Within r²SCAN with hybrid band edges, amorphous Zr0.8Be0.2O1.8 on GaN (remark: a learned potential made the glass) is found to have a hole barrier of 1.048 eV.
the Al<sub>3</sub>Sb/amorphous HfO<sub>2</sub> interface was studied in r²SCAN with HSE06 band edges (remark: a learned potential made the glass; doubtful), where its hole barrier equals 4.396 eV.
Within r²SCAN with HSE06 band edges, LaSn on amorphous HfO2 (remark: a learned potential made the glass; doubtful) is found to have a hole barrier of 4.534 eV.
crystalline Zr3MoN4 on amorphous HfSiO4 was studied in r²SCAN with HSE06 band edges (remark: a learned potential made the glass; doubtful), where its hole barrier equals 4.752 eV.